DFT (PBEsol) predicts that WMoO6 in Fm-3m has a net magnetic moment μ of 0.0 μB per atom. DFT (r2SCAN) predicts that SmNi3Al4O12 in Im-3 (remark: 4f moments left out) has a net magnetic moment μ of 0.1 μB per atom. DFT (r2SCAN) predicts that FeIrPd2 in I4/mmm has a net magnetic moment μ of 1.3 μB per atom. DFT (r2SCAN) gives Zn3InAlN4 in Pna2_1 a net magnetic moment μ of 0.0 μB per atom. r2SCAN+rVV10 predicts that Cu2Se3 in P6_3/mmc has a net magnetic moment μ of 0.0 μB per atom. DFT (r2SCAN) predicts that RuO(OH) in Pmn21 has a net magnetic moment μ of 0.2 μB per atom. DFT (r2SCAN) gives Mn6MoReN8 in F-43m a net magnetic moment μ of 0.0 μB per atom. DFT (r2SCAN) predicts that SrO in I-43d has a net magnetic moment μ of 0.0 μB per atom. DFT (r2SCAN) gives BaIn2AlSn in I4mm a net magnetic moment μ of 0.0 μB per atom. r2SCAN+rVV10 gives MoGeBi in I4/mmm (remark: the magnetic order is undecided) a net magnetic moment μ of 0.0 μB per atom. DFT (r2SCAN) predicts that Ba2AuAs in Fm-3m has a net magnetic moment μ of 0.0 μB per atom. DFT (r2SCAN) predicts that Al2WN4 in Cmmm has a net magnetic moment μ of 0.0 μB per atom.